Calculated properties

Formula, Symmetry, Case, Functional, ΔEf [eV/atom], experiment
Na3YF6, P21/c, -, DFT (PBE), -3.27, -
Cs2NaMnF6, I4/mmm, -, r2SCAN+U, -3.01, -
KLiSi2O5, "P21, monoclinic", -, DFT (PBEsol), -2.63, -
HgCd2I6 (mercury cadmium iodide), "F222, orthorhombic", -, DFT (PBE), -0.51, -
intermetallic LiCa2Pt, "Fm-3m, cubic", -, DFT (r2SCAN), -0.54, -
Sr2NiRuO6 (strontium nickel ruthenium oxide), "P4/mbm, tetragonal", -, DFT (r2SCAN), -2.00, -
akimotoite (MgSiO3), R-3, -, DFT (PBE), -2.68, "formation enthalpy = -1486.6 kJ/mol, or -3.0815 eV/atom (ilmenite, 298.15 K)"
Ge2RuI6, C2/m, -, r2SCAN+rVV10, -0.23, -
LiSrAs (lithium strontium arsenide), "P-6m2, hexagonal", -, DFT (r2SCAN), -1.18, -
BaS3, P-421m, -, DFT (PBE), -1.09, -
P2S9, "P1, triclinic", -, r2SCAN+D4, -0.05, -
TlZn3GaO6 (thallium zinc gallium oxide), "R3m, rhombohedral", -, r2SCAN+rVV10, -1.58, -
intermetallic Y3Sc3CoPd2, "P-62m, hexagonal", -, DFT (PBE), -0.50, -
Cs2Fe2Zn4As5, I4/mmm, -, DFT (r2SCAN), -0.39, -
Li5SrBeN3 (lithium strontium beryllium nitride), "C2/m, monoclinic", -, DFT (r2SCAN), -0.57, -
CsBiSe2, R-3m, -, r2SCAN+rVV10, -0.92, -
arsenic(III) telluride, "Pmn21, orthorhombic", -, rev-vdW-DF2, 0.08, As2Te3 (C2/m): formation enthalpy = -38 kJ/mol
K2Al2Si3O10·2H2O, "Fdd2, orthorhombic", -, r2SCAN+rVV10, -2.52, -
intermetallic SrMnBi2, "I4/mmm, tetragonal", -, DFT (PBE), -0.33, -
Pb5S4Br2, "C2/m, monoclinic", -, r2SCAN+rVV10, -0.75, -
PdInSn, F-43m, -, DFT (r2SCAN), -0.44, -
LiCd2AlS4 (lithium cadmium aluminum sulfide), "P-42m, tetragonal", -, HSEsol, -1.08, -
β-LiPb, -, -, DFT (r2SCAN), -0.32, "formation enthalpy = -61.2 kJ/mol (β-brass type, 298 K)"
CuVO3 (copper vanadium oxide), "R32, rhombohedral", -, DFT (PBE), -1.73, -
BaC6 (barium carbide), "R-3m, rhombohedral", -, DFT (r2SCAN), -0.14, -
MnPCl8, "I-4, tetragonal", -, DFT (PBE), -0.79, -
S3Cl, P-1, -, r2SCAN+D4, -0.01, -
MgZr3Te6 (magnesium zirconium telluride), "R-3, rhombohedral", -, DFT (r2SCAN), -1.05, -
Fe3ScO6 (iron scandium oxide), "R3, rhombohedral", -, DFT (r2SCAN), -2.19, -
intermetallic Na2CdPb, "P63/mmc, hexagonal", -, DFT (r2SCAN), -0.24, -
BaHgSiTe4, "I222, orthorhombic", -, DFT (r2SCAN), -0.72, -
Tl2Pb6Sb4Te7, "R-3m, rhombohedral", ISPIN = 1, r2SCAN+rVV10, -0.35, -